{"compound": "ordered Cs2Rb0.5Na0.5Bi", "space_group": "P-6m2", "method": "r2SCAN+rVV10", "Na–Bi nearest-neighbor distance [Å]": 3.58, "Rb–Bi nearest-neighbor distance [Å]": 3.58, "shortest Cs–Cs bond length [Å]": 3.98}
{"compound": "CaScIn4O8", "space_group": "R3m", "method": "r2SCAN", "theoretical band-gap energy [eV]": 0.00}
{"compound": "Ge2 Ni1 Tb3", "space_group": "Pnma", "method": "r2SCAN", "shear modulus of elasticity [GPa]": 47.5, "Young's modulus [GPa]": 119, "Poisson's ratio ν": 0.26, "ρ [g/cm3]": 8.41, "modulus of hydrostatic compression [GPa]": 80.2, "universal elastic anisotropy index": 0.46}
{"compound": "Co1 In4 La1", "space_group": "Pmma", "method": "r2SCAN", "atomic volume [Å3/atom]": 22.8}
{"compound": "C36H42O2", "space_group": "P-1", "method": "r2SCAN+rVV10", "principal component of the electric field gradient at the oxygen site [×10²¹ V/m²]": 16.9, "EFG asymmetry parameter η at the O site": 0.48, "absolute value of the nuclear quadrupole coupling constant of oxygen [MHz]": 10.4, "O NQR frequency ν_NQR (highest line) [MHz]": 3.01}
{"compound": "Ni5 P1 Sb1", "space_group": "P4/mmm", "method": "r2SCAN", "ρλ along the worst axis [×10⁻¹⁶ Ω m²]": 12.0, "degree of spin polarization of the current [%]": 13}
{"compound": "MgZrIrCu", "space_group": "F-43m", "method": "r2SCAN", "remark": "metallic, and in good metals electrons carry most of the heat", "K/μ": 3.12, "speed of sound (longitudinal) [km/s]": 4.69, "transverse speed of sound [km/s]": 2.22, "average elastic wave velocity vm [km/s]": 2.50, "Debye temperature θD [K]": 294, "κph,min [W/mK]": 0.79}
{"compound": "Mo2OF8", "space_group": "C2/m", "method": "r2SCAN+U+rVV10", "theoretical minimum vertical gap between the valence and conduction bands [eV]": 1.09}